[DFT-HSE06] CTi₂ in P-3m1: density of states within about 0.2 eV of the Fermi energy = 0.429 states/eV per atom, average Fermi velocity = 3.922 10⁵ m/s, isotropic shear modulus μ (Hill approximation) = 75.22 GPa, VRH Young's modulus = 194.1 GPa, elastic stiffness constant C11 = 391.8 GPa, elastic stiffness constant C12 = 72.58 GPa
[DFT-HSE06] calcium beryllium germanide Ca₃BeGe₆ in Pm: calculated E_g = 0.0 eV
[DFT-PBEsol] tungsten cobalt germanide WCoGe in Pnma: formation energy per atom = -0.1 eV per atom
[AK13] zirconium manganese oxide ZrMnO₄ in P2₁/c, at 1.5 GPa: maximum local spin moment = 2.912 Bohr magnetons